| compound | symmetry | system | theory | remark | result |
|---|---|---|---|---|---|
| amorphous In-Ga-O with In:Ga = 2:1 | - | Ga atom (bonded to 5 O; to 4 O without the defect; 2.42 Å from the defect) at interstitial H (charge -1; as a hydroxyl; nearest metals Ga at 2.4 Å, In at 2.7 Å, In at 2.8 Å, Ga at 2.8 Å and In at 3.0 Å) | r2SCAN meta-GGA | not checked against measurements; a learned potential made the glass; it may ionize in a larger cell; metals trap two of the electrons, and in HSE06 such forms are almost never as stable as charge +1; without the cell's charged background, about 0.2 eV higher per unit of positive charge; with the core hole its sign may differ | Ga 1s BE shift (initial state only) vs. mean Ga BE of the defect-free film 0.00 eV; ΔE_B(Ga 1s, initial state) with respect to the same site in the defect-free cell -0.42 eV |
| HfN | Fm-3m, cubic | pure shear stress on the (110) plane in the [1-10] direction | r2SCAN meta-GGA | this method missed its lab check; in r2SCAN an instability sets in before the peak | ideal shear strength (ISS) taken as the first peak in true stress 27.3 GPa; theoretical strength as a fraction of the shear modulus (τ_th/μ) 0.103 |
| low quartz (SiO2) | - | Ga-Cu pair (Ga_{Si}–Cu_{i}), charge -1, spin 1/2, about C1 symmetry, nucleus: O with 2 Si at 1.60 to 1.64 Å, 3.24 Å from the atom with the most spin | PBEsol on HSE06 geometries | this charge is never the stable one | isotropic hyperfine interaction with the oxygen-17 nucleus -23.2 MHz; axial component of the ¹⁷O hyperfine tensor, (A∥ − A_iso)/2 -4.44 MHz; C_Q(¹⁷O) -4.96 MHz; atomic spin population (Voronoi partitioning) 0.034 electrons |
| amorphous In-Zn-O with In:Zn = 2:1 | - | O atom (bonded to 4 In at 2.21 to 2.40 Å), quenched sample no. 6, free of defects | r2SCAN with semicore states | such values missed their lab check; a learned potential made the glass | ¹⁷O quadrupole coupling constant (C_Q) 2.36 MHz |
| reaction Cu(hfac)2* → Cu(hfac)* + hfac* on Al-terminated θ-CuAl2(001) precovered with 1.6 CH3CH(CH2)CH3 per nm² | - | 1.83 nm² cell, hfac: hexafluoroacetylacetonate | rev-vdW-DF2 | this method missed its lab check on clean surfaces' barriers; the surface itself rearranges; an adsorbed state may be short-lived; it may split as it lands; the layer has a lower arrangement that the search missed; the saddle has no imaginary mode on a rigid slab | transition-state energy relative to the adsorbed reactant 0.00 eV |
| amorphous Si3N4 with 4.3 F and 4.3 NH per nm² | - | etch step (*N)3SiF + HF(g) + HF(g) → (*N)2SiF2 + *NH + HF(g) (HF breaking the Si-N back bond, with a second HF as the proton's relay), at the Si that starts bonded to F at 1.58, N at 1.73, N at 1.77 and N at 1.80 Å, whose 1.80 Å bond breaks, 1.16 nm² cell | r2SCAN+rVV10 | its edge-sharing tetrahedra may be unusually reactive; one patch of a glass that a learned potential made; one site of one small amorphous model; the surface is metastable, as it has a lower form | ZPVE term in ΔE_r (sep. reactants → sep. products) 0.14 eV |
| a-In2O3 | - | O atom (bonded to 4 In; 3.35 Å from the defect) at an O vacancy holding two H (charge 0; as two H on metals; the missing O was bonded to 4 In; nearest metals In at 2.1 Å, In at 2.2 Å, In at 2.4 Å, In at 2.9 Å and In at 3.9 Å) | HSE06 on r2SCAN geometries | such values missed their lab check; a learned potential made the glass; the sign means little, as η is near 1 | ¹⁷O quadrupole coupling constant (C_Q) 2.38 MHz |
| amorphous In-Ga oxide (In:Ga = 1:2) | - | O atom (bonded to 3 Ga; 3.19 Å from the defect) at interstitial H (charge +1; as a hydroxyl; nearest metals Ga at 2.2 Å, Ga at 2.4 Å, Ga at 2.5 Å, In at 2.9 Å and Ga at 3.3 Å) | LAK on r2SCAN geometries | such values missed their lab check; a learned potential made the glass | ¹⁷O quadrupole coupling constant (C_Q) 3.81 MHz |
| the reaction chd* → cyclo[CH2CHCHCHCHCH]* + H* on Si/Ti-terminated Ti5Si3(0001) | - | chd: 1,3-cyclohexadiene | rev-vdW-DF2 | the program warned about an electronic state | carbon-hydrogen distance in the activated complex (bond being broken) 1.67 Å; rigid-slab imaginary frequency at the first-order saddle point, given as a positive number 844 cm-1; total net Bader charge of the adsorbed species in the TS geometry -1.00 e; zero-point energy correction to the forward activation energy -0.19 eV |
| bare Ru(0001) | - | band of the antisymmetric Co-C stretch of CH bonded to two C and Co (one mode per cell) at the reacting site after the step CoCp(CO)2 → Co(C5H5)(CO)* + CO*, 1.0 nm² cell | r2SCAN+rVV10 | such values missed their lab check in r2SCAN+rVV10; the product may have lower forms | ν̃_harm 372 cm-1; harmonic wavenumber after deuteration (H → D) 356 cm-1 |
| diamond cubic Si | Fd-3m | Au on Si's site next to Ga on Si's site, charge +1, spin 1/2, about Cs symmetry, nucleus: Si with 4 Si at 2.35 to 2.36 Å, 3.75 Å from the atom with the most spin, mean of 2 alike | PBEsol on HSE06 geometries | the isotropic part lacks core polarization | A_iso(²⁹Si) -13.6 MHz; ²⁹Si anisotropic hyperfine parameter b (with A∥ = a + 2b) -3.93 MHz |
| a-Ta2O5 (4.7 OH/nm²) | - | surface Ta atom (bonded to 5 O, and to O of the adsorbate; 3.7 Å below the adsorbate-free surface's top heavy atom) beside intact adsorbed acetic acid, adsorbed at an areal density of 0.79/nm² | PBEsol ΔSCF on r2SCAN+rVV10 geometries | its lab check passed, but had no case like this; one small patch, and a learned potential made the glass; the surface is metastable, as it has a lower form; at best metastable, as a reacted form is lower; less sure for a transition metal in a compound | XPS chemical shift of Ta 4f7/2 from the substrate component -0.14 eV |
| gaseous LuF3 | - | name: lutetium trifluoride | binary-encounter-Bethe (BEB) theory on G0W0 levels//ωB97X-D3(BJ) | not checked against measurements | electron collisional ionisation rate coefficient in a Maxwellian plasma with kT_e = 2 eV 3.3e-17 m³/s; electron collisional ionisation rate coefficient in a Maxwellian plasma with kT_e = 3 eV 4.8e-16 m³/s; electron collisional ionisation rate coefficient in a Maxwellian plasma with kT_e = 5 eV 4.8e-15 m³/s; electron collisional ionisation rate coefficient in a Maxwellian plasma with kT_e = 10 eV 3.4e-14 m³/s |
| bare monoclinic ZrO2(-111) substrate | - | ordered monolayer of the carboxylic acid C7H5F9O2 (R-COOH → RCOO* + H*, R = 1H,1H,2H,2H-perfluorohexyl, H* on a surface anion), surface density 2.25 molecules per nm², 1 in each cell | rev-vdW-DF2 | - | number of gauche defects in the tails 0 per cell; mean number of adsorbate–substrate bonds 2 per molecule; average adsorbate–substrate bond length d(O–Zr) 2.21 Å |
| amorphous Ga-Zn-O with Ga:Zn = 1:2 | - | O atom (neighbours Zn at 1.89 Å (which has 4 O), Zn at 1.93 Å (4 O), Zn at 1.98 Å (4 O), Zn at 2.07 Å (4 O); 3.54 Å from the defect) at an O vacancy holding two H (charge 0; as two H on metals; the missing O was bonded to 1 Ga and 3 Zn; nearest metals Ga at 1.8 Å, Zn at 2.1 Å, Zn at 2.2 Å, Zn at 3.1 Å and Zn at 3.2 Å) | HSE06 ΔSCF on r2SCAN geometries | not checked against measurements; a learned potential made the glass; includes a lasting rearrangement of the glass | O 1s BE shift vs. mean O BE of the defect-free film -0.03 eV |
| orthorhombic (Pca2_1) HfO2(111) ferroelectric capacitor with Ru(0001) electrodes at zero bias | - | 6 cation planes thick, hcp Ru strained to fit the film, abrupt single-domain model, polarization counted from cubic fluorite, with 1/2 O removed for each outermost cation at its top interface, at the top electrode | r2SCAN+rVV10 | this method missed its lab check; includes any change in the interface's bonding | change in electron barrier height on polarisation reversal (pointing away from the electrode minus towards it) 0.10 eV; effective electrode screening length (λ_eff) 0.013 Å |
| the gas-phase reaction RuH2(PF3)4 → RuH2(PF3)3 + PF3 | - | - | a collision-limit estimate on ωB97M-V//PBE0-D3(BJ) with Lindemann falloff | not checked against measurements | log k upper limit (base 10, k in s⁻¹) at 300 °C and 100 Pa N2 2.8 |
| amorphous In-Ga oxide (In:Ga = 3:1) | - | O atom (bonded to 3 In and 1 Ga; 3.74 Å from the defect) at interstitial H (charge -1; as a hydroxyl; nearest metals In at 2.6 Å, In at 2.6 Å, In at 3.0 Å, In at 3.0 Å and Ga at 3.2 Å) | r2SCAN meta-GGA | not checked against measurements; a learned potential made the glass; it may ionize in a larger cell; metals trap two of the electrons, and in HSE06 such forms are almost never as stable as charge +1; includes a lasting rearrangement of the glass; without the cell's charged background, about 0.2 eV higher per unit of positive charge; with the core hole its sign may differ | O 1s BE shift (initial state only) vs. mean O BE of the defect-free film 0.45 eV; ΔE_B(O 1s, initial state) with respect to the same site in the defect-free cell -0.12 eV |
| α-Al2O3 | R-3c | C on O's site next to interstitial H, net spin 1 μB at charge -2 and 0 μB at charge -3 | r2SCAN + one-dimensional multiphonon theory with HSE06 coupling | one charge is never the lowest (negative U); the pair isn't bound at some charges; the carrier changes its orbital on the way; from an extrapolated curve; other routes probably dominate; such values missed their lab check badly, and real capture can be far faster | direct nonradiative multiphonon hole capture cross section at room temperature, initial charge state -3 4.8e-22 cm² |
| formation of the Y(OAc)2⁻ product ion from gas-phase Y(OAc)3⁻ by OAc loss | - | - | ωB97M-V//ωB97X-D3(BJ) | not checked against measurements; the ion is at best metastable | dissociation energy at 0 K 5.50 eV |
| reaction Ni(CH2CHCH2)(Cp)* → Ni(CH2CHCH)(Cp)* + H* on Ni/Si-terminated NiSi(111) precovered with 3.5 CH3 per nm² | - | periodic surface cell of 1.16 square nanometres | rev-vdW-DF2 | this method missed its lab check on clean surfaces' barriers; the layer rearranges into a higher form than its reference, and a lower one may exist; DFT didn't follow the whole path; it binds differently on the clean surface | transition-state energy relative to that on the clean surface, both referenced to the gas phase 0.44 eV |
| a Si vacancy with added 4 H near the interface of Si3N4 on Si(001) | - | 1.2 Å into the Si from interface 1 | r2SCAN meta-GGA | one site in one model; includes a wider rearrangement of the stack; the carrier is trapped on other atoms nearby; not checked against measurements | reaction energy ΔE for passivation with a reservoir of H2 molecules (Fermi level in the middle of the silicon band gap, negative when exothermic) -1.94 eV |
| ring fragment cyclo[CH(SiI2)CHCHCHCH] adsorbed on the Si-terminated Mo5Si3(110) facet | - | - | rev-vdW-DF2 | some starts fell apart, so it may be short-lived | closest Si(ads)–Mo(surf) contact 2.49 Å; shortest Si-Si bond length at the adsorbate/surface interface 2.85 Å; closest I(ads)–Mo(surf) contact 2.92 Å; closest C(ads)–Si(surf) contact 1.93 Å; maximum I–Si bond distance in the adsorbate 2.65 Å; silicon–carbon bond length in the adsorbate 1.95 Å |
| amorphous Ga-Zn-O with Ga:Zn = 1:1 | - | Zn atom (bonded to 4 O; 3.80 Å from the defect) at an O vacancy holding two H (charge 0; as two H on metals; the missing O was bonded to 1 Ga and 2 Zn; nearest metals Ga at 1.8 Å, Zn at 2.0 Å, Zn at 2.1 Å, Zn at 2.8 Å and Zn at 3.7 Å) | HSE06 on r2SCAN geometries | such values missed their lab check; a learned potential made the glass | ⁶⁷Zn NQCC (C_Q) -32.9 MHz |